compound & space group & system & method & remark & result \\
\hline
ZrCoPt2 & I4/mmm & neutral Zr vacancy, 36-atom cell, from the pure elements & r2SCAN+rVV10 & doubtful: it includes the strain energy of another functional's geometry & defect formation enthalpy ΔHf 4.86 eV \\
monoclinic CdBi2S4 & C2/m & - & r2SCAN & - & average distance between Cd and its 2 nearest neighbours 2.616 Å \\